{"compound": "cubic Au", "space_group": "Fm-3m", "system": "suspended (111)-oriented film, 1.19 nm in thickness,, slab of 5 atomic layers, ordered Cl adlayer (6.8 atoms/nm²) on the top surface", "method": "r2SCAN", "height of Cl above the film's highest atom [Å]": 2.00, "shortest distance from adsorbed Cl to Au [Å]": 2.51}